Q: What does r2SCAN give for TiNbNiAu (P4mm)?
A: The color coordinate L* is 81, the CIELAB a* is 1, the b* coordinate in CIELAB colour space is 0.00 and the CIE 1976 a,b chroma is 1.

Q: What does r2SCAN give for AlZnNi6 (P-6m2)?
A: The color coordinate L* is 85, the CIELAB a* is 0.00, the b* coordinate in CIELAB colour space is 5 and the CIE 1976 a,b chroma is 5.

Q: What does r2SCAN give for SnNi4Sr2As3 (P-4m2)?
A: The color coordinate L* is 71, the CIELAB a* is 4, the b* coordinate in CIELAB colour space is 19 and the CIE 1976 a,b chroma is 19.

Q: What does r2SCAN give for GaPd6Mg12 (R-3)?
A: The color coordinate L* is 86, the CIELAB a* is 2, the b* coordinate in CIELAB colour space is 6 and the CIE 1976 a,b chroma is 6.

Q: What does r2SCAN give for LiSrPdP2 (I-4m2)?
A: The color coordinate L* is 64, the CIELAB a* is -4, the b* coordinate in CIELAB colour space is 1 and the CIE 1976 a,b chroma is 4.

Task: estimate the r2SCAN result for BaRh2GeP (I4mm).
Answer: color coordinate L* 72, CIELAB a* -2, b* coordinate in CIELAB colour space 8 and CIE 1976 a,b chroma 8

Task: estimate the r2SCAN result for ZnNi2Ti (P4/mmm).
Answer: color coordinate L* 75, CIELAB a* -2, b* coordinate in CIELAB colour space 0.00 and CIE 1976 a,b chroma 2

Task: estimate the r2SCAN result for SnHf3 (Pm-3m).
Answer: color coordinate L* 76, CIELAB a* 8, b* coordinate in CIELAB colour space 1 and CIE 1976 a,b chroma 8